Crystal, Symmetry, System, Method, Remark, Result
B2 DyCd, -, "(110)-oriented surface, thickness t = 7.9 Å", PBEsol, -, calculated energy band gap 0.0 eV
LiSr2Fe2N3, "C2/c, no. 15", "neutral Fe on the Sr site, 32-site supercell, all Δμ = 0 relative to the elemental phases", HSE06, doubtful: it includes the strain energy of another functional's geometry, E_f 3.4 eV
Ir4Ni2Pd3, "Immm, no. 71", -, LDA (VWN), -, DOS near EF (about ±0.4 eV) 1.496 states/eV per atom
Hf2In5, "P4/mbm, no. 127", "(100)-oriented surface, thickness t = 10.2 Å", WC, -, DOS near EF (about ±0.2 eV) 0.733 states/eV per atom